At the TM level, beta-Sn shows a density of states N(E) averaged over approximately E_F ± 0.2 eV of 0.442 states/eV per atom and an average band velocity magnitude at E_F of 13.09 10⁵ m/s.
At the DFT (PBEsol) level, zeta′-Au5Sn (P = 5 GPa) shows a density of states N(E) averaged over approximately E_F ± 0.2 eV of 0.262 states/eV per atom.
At the MS-B86bl level, ZrTiZn (space group I4mm) (lattice fixed to that of ZrTiAg) shows a density of states N(E) averaged over approximately E_F ± 0.2 eV of 1.137 states/eV per atom and an average band velocity magnitude at E_F of 2.551 10⁵ m/s.
At the DFT-LDA level, YZn2Ge (space group Amm2) shows a density of states N(E) averaged over approximately E_F ± 0.2 eV of 0.350 states/eV per atom.
According to DFT (PBEsol), ordered AgSi0.5Sn0.5 (space group P4/mmm) (lattice fixed to that of Ag2GaSn) has a density of states N(E) averaged over approximately E_F ± 0.2 eV of 0.361 states/eV per atom, a polarization-averaged intraband plasma energy of 8.296 eV, a ħω_p,ab of 8.608 eV, an intraband plasma frequency ω_p (E ∥ c) of 7.634 eV, a ρ_0λ averaged over transport directions of 9.074 10⁻¹⁶ Ω m² and a ρλ perpendicular to the c-axis of 8.436 10⁻¹⁶ Ω m².
At the HSE12s level, Mg2Sc2Ag3Zn (space group P-4m2) shows a density of states N(E) averaged over approximately E_F ± 0.2 eV of 0.549 states/eV per atom.
At the DFT (PBEsol) level, rutile VO2 (under biaxial strain of +1.5% in the (110) plane, other dimensions fixed) shows a density of states N(E) averaged over approximately E_F ± 0.2 eV of 0.522 states/eV per atom, a spin polarization near the Fermi level of 92.35 %, a largest atomic spin magnetic moment of 0.899 μB, an E(ε) − E(0) of 8.508 meV/atom and an avg. in-plane stress (+ = tension) of 9.037 GPa.
At the WC level, AlLaAg2 (space group R-3m) shows a density of states N(E) averaged over approximately E_F ± 0.2 eV of 0.560 states/eV per atom and an average band velocity magnitude at E_F of 4.854 10⁵ m/s.
At the DFT-LDA level, AuCd-type MoPt ([010]–[001] shear strain: +2.4%) shows a density of states N(E) averaged over approximately E_F ± 0.2 eV of 0.729 states/eV per atom, an average band velocity magnitude at E_F of 3.806 10⁵ m/s, an E(ε) − E(0) of 3.831 meV/atom and a shear component of the stress tensor of 3.483 GPa.
According to optB86b-vdW, NiCuTe (space group F-43m) ((001) in-plane biaxial strain of -3%) has a density of states N(E) averaged over approximately E_F ± 0.2 eV of 0.516 states/eV per atom, an average band velocity magnitude at E_F of 5.655 10⁵ m/s, an E(ε) − E(0) of 7.708 meV/atom and an avg. in-plane stress (+ = tension) of -2.097 GPa.
According to r2SCAN-L, LaPtSiN (space group P4/nmm) has a density of states N(E) averaged over approximately E_F ± 0.2 eV of 0.414 states/eV per atom.
At the r2SCAN meta-GGA level, YSc2Al6 (space group P6/mmm) shows a density of states N(E) averaged over approximately E_F ± 0.2 eV of 0.371 states/eV per atom.
According to DFT (PBEsol), Mg3Pt2Au (space group P4/mmm) ((110) in-plane biaxial strain of -1.5%) has a density of states N(E) averaged over approximately E_F ± 0.2 eV of 0.236 states/eV per atom, an E(ε) − E(0) of 4.428 meV/atom and an avg. in-plane stress (+ = tension) of -3.051 GPa.
At the HSE12s level, In2S (space group Cmcm) (-4.5% biaxial strain in the (001) plane) shows a density of states N(E) averaged over approximately E_F ± 0.2 eV of 0.184 states/eV per atom, an E(ε) − E(0) of 48.77 meV/atom and an avg. in-plane stress (+ = tension) of -7.793 GPa.
At the DFT-LDA level, SrPdCuGe2 (space group I-4m2) shows a density of states N(E) averaged over approximately E_F ± 0.2 eV of 0.469 states/eV per atom.
At the vdW-DF-cx level, LiTiZnGa (space group Pmmm) shows a density of states N(E) averaged over approximately E_F ± 0.2 eV of 0.528 states/eV per atom and an average band velocity magnitude at E_F of 3.902 10⁵ m/s.
According to r2SCAN meta-GGA, InGa2Zn (space group R-3m) (lattice fixed to that of InGa2Al) has a density of states N(E) averaged over approximately E_F ± 0.2 eV of 0.379 states/eV per atom, an average band velocity magnitude at E_F of 13.51 10⁵ m/s, a polarization-averaged intraband plasma energy of 10.87 eV, a ħω_p,ab of 10.89 eV, an intraband plasma frequency ω_p (E ∥ c) of 10.83 eV and a ρ_0λ averaged over transport directions of 6.556 10⁻¹⁶ Ω m².
According to r2SCAN meta-GGA, PdAuNiSn2 (space group P3m1) has a density of states N(E) averaged over approximately E_F ± 0.2 eV of 0.375 states/eV per atom.
At the r2SCAN+rVV10 level, Sn3Te4 (space group R-3m) shows a density of states N(E) averaged over approximately E_F ± 0.2 eV of 0.504 states/eV per atom.
According to WC, Sc2Ni2Zn (space group Immm) has a density of states N(E) averaged over approximately E_F ± 0.2 eV of 0.654 states/eV per atom.
According to r2SCAN+SOC, LaYAg2 (space group P4/mmm) has a density of states N(E) averaged over approximately E_F ± 0.2 eV of 0.779 states/eV per atom and an average band velocity magnitude at E_F of 4.447 10⁵ m/s.
According to DFT-LDA, Ta4Nb3V (space group P4/mmm) has a density of states N(E) averaged over approximately E_F ± 0.2 eV of 1.530 states/eV per atom.
According to r2SCAN meta-GGA, Zr3InB (space group Pm-3m) has a density of states N(E) averaged over approximately E_F ± 0.2 eV of 0.537 states/eV per atom, a polarization-averaged intraband plasma energy of 3.404 eV and a ρ_0λ averaged over transport directions of 17.42 10⁻¹⁶ Ω m².
According to HSE06 hybrid DFT, HfSc3Ir2 (space group Fmm2) has a density of states N(E) averaged over approximately E_F ± 0.2 eV of 0.822 states/eV per atom, a Hill shear modulus of 22.82 GPa, an E_Hill of 64.48 GPa, a Poisson's ratio from the Hill-averaged bulk and shear moduli of 0.413, a polycrystalline longitudinal elastic wave velocity v_l of 4.005 km s⁻¹ and an isotropic aggregate V_S of 1.544 km s⁻¹.
At the r2SCAN+SOC level, TiNiGa (space group P-62m) ((10-10) in-plane biaxial strain of -0.5%) shows a density of states N(E) averaged over approximately E_F ± 0.2 eV of 0.580 states/eV per atom, an E(ε) − E(0) of 0.547 meV/atom and an avg. in-plane stress (+ = tension) of -1.411 GPa.
At the WC level, MnPd2Ga (space group Fm-3m) shows a density of states N(E) averaged over approximately E_F ± 0.2 eV of 0.492 states/eV per atom, an average band velocity magnitude at E_F of 6.347 10⁵ m/s, a spin polarization near the Fermi level of -19.83 % and a largest atomic spin magnetic moment of 3.752 μB.
According to r2SCAN meta-GGA, YMn2Pb2 (space group I4/mmm) (remark: not the ground state) has a density of states N(E) averaged over approximately E_F ± 0.2 eV of 0.361 states/eV per atom, a spin polarization near the Fermi level of -25.44 % and a largest atomic spin magnetic moment of 4.188 μB.
At the r2SCAN+SOC level, Al5N2P2Sb (space group R3m) (lattice fixed to that of Ga5N2P2Sb) (remark: doubtful) shows a density of states N(E) averaged over approximately E_F ± 0.2 eV of 0.139 states/eV per atom.
According to AM05, NiCu2 (space group I4/mmm) (-2.4% strain applied along the [110] axis) has a density of states N(E) averaged over approximately E_F ± 0.2 eV of 0.655 states/eV per atom, an average band velocity magnitude at E_F of 4.536 10⁵ m/s, an E(ε) − E(0) of 1.782 meV/atom and a uniaxial stress (+ tensile, − compressive) of -2.154 GPa.
According to LDA (VWN), PdGeTe4 (space group P2/m) has a density of states N(E) averaged over approximately E_F ± 0.2 eV of 0.555 states/eV per atom.
At the PBEsol+SOC level, CeZrPd2Sb2 (space group P-3m1) (remark: not the ground state) shows a density of states N(E) averaged over approximately E_F ± 0.2 eV of 1.848 states/eV per atom, a largest atomic spin magnetic moment of 0.451 μB and a highest atom-resolved orbital moment m_L in absolute value of 0.598 μB.
At the r2SCAN meta-GGA level, Ba2N2Te (space group C2/m) shows a density of states N(E) averaged over approximately E_F ± 0.2 eV of 0.473 states/eV per atom.